Computed values

r2SCAN predicts that Ru_Sc in cubic Sc4C3 [I-43d, #220] (1 in 16) has a ΔE_sub of 2.7 eV.
PET-MAD-S 1.6 (machine-learned potential) predicts that a neutral Ba vacancy (site 1 of 3) in Ba2Rh [P-3m1] (36-atom cell, Ba-rich) has an E_form of 2.4 eV.
r2SCAN gives triclinic PtSi3P2 [P1, #1] a lattice parameter a of 4.867 Å, a lattice constant b of 5.501 Å and a lattice parameter c of 8.106 Å.
HISS gives hexagonal CaNiSi2(11-20) surface [P6_3/mmc, #194] (5.8 Å film) (remark: doubtful) an average DOS within approximately ±0.2 eV of the Fermi level of 0.338 states/eV per atom.